First-principles data

MgSc2C (R-3m) (on the lattice of MgSc2O) was studied in HSE12s, where its lowest optical phonon at the zone centre (negative if imaginary) equals 122.1 cm⁻¹. Within r²SCAN+D3(BJ), Sn2TiS2Se4 (P-3m1) (-1.5% biaxial strain in the (0001) plane) is found to have a lowest optical phonon at the zone centre (negative if imaginary) of 17.71 cm⁻¹. Within LDA, rhodium bromide (C2/m, #12) (P = 2 GPa) (remark: without LO-TO splitting) is found to have a top optical phonon of 274 cm⁻¹. infinite-layer SrCuO2 (P4/mmm) (+4.5% shear strain between [110] and [001]) was studied in vdW-DF-cx, where its lowest optical phonon at the zone centre (negative if imaginary) equals 140.8 cm⁻¹.